DFT results

Task: estimate the PET-OMat-S (machine-learned potential) result for a neutral zinc vacancy (V_Zn) (site 2 of 3) in Zn6Se5Te (space group P31m) (36-atom host supercell, chemical potentials taken from the elemental phases).
Answer: ΔEf 2.71 eV

Task: estimate the LDA result for a silicon-for-nitrogen substitution (Si_N) in KNCO (space group R3m) (site fraction 1/16).
Answer: net spin magnetization integrated over the cell 1 μ_B and largest atomic spin magnetic moment 0.465 μ_B